{"compound": "amorphous Al2O3 film on amorphous InGa3Zn2O8", "system": "O atom (bonded to 1 H at 0.97 Å, 1 Ga at 1.95 Å and 2 Zn at 2.02 to 2.10 Å; bonded to the added H; 2.4 Å into the amorphous InGa3Zn2O8 from the interface) at W on Ga's site with added H (charge +4; 2.5 Å into the amorphous InGa3Zn2O8 from the interface) in a stack", "method": "HSE06 hybrid DFT", "remark": "one small model of the interface; includes a wider rearrangement of the stack; an unsure alignment; a lower structure may be missing", "intrinsic-atomic-orbital (IAO) charge of O (ground state) [e]": -0.89}
{"compound": "SiO2 on the polar faces of Al0.25Ga0.75N", "system": "added O atom (bonded to 2 Al at 1.81 to 1.82 Å and 1 Ga at 1.94 Å; 1.0 Å into the Al0.25Ga0.75N from the interface at the N face (000-1) of Al0.25Ga0.75N) at an N dangling bond (backed by two Al and one Ga) with O in place of the N (charge 0; 1.0 Å into the Al0.25Ga0.75N from the interface at the N face (000-1) of Al0.25Ga0.75N) in a stack", "method": "HSE06 hybrid DFT", "remark": "one small model of the interface", "intrinsic-atomic-orbital (IAO) charge of O (ground state) [e]": -0.83}
{"compound": "amorphous SiO2 film on amorphous InGaZnO4", "system": "O atom (bonded to 1 Si at 1.69 Å, 1 Ga at 1.87 Å and 1 In at 2.33 Å; 3.0 Å from the defect's centre; 0.1 Å into the amorphous InGaZnO4 from the interface) at an O vacancy with added S (charge 0; 1.5 Å into the amorphous InGaZnO4 from the interface) in a stack", "method": "HSE06 hybrid DFT", "remark": "one small model of the interface", "intrinsic-atomic-orbital (IAO) charge of O (ground state) [e]": -0.87}
{"compound": "overlayer of Al2O3 on (001)-oriented GaAs terminated by gallium atoms", "system": "O atom (bonded to 2 Ga at 1.85 to 1.90 Å and 1 Al at 1.89 Å; 1.9 Å from the defect's centre; 0.1 Å into the amorphous Al2O3 from the interface) at a Ga dangling bond (backed by two As and one O) (charge +1; 1.1 Å into the GaAs from the interface) in a stack", "method": "HSE06 hybrid DFT", "remark": "one small model of the interface", "intrinsic-atomic-orbital (IAO) charge of O (ground state) [e]": -0.77}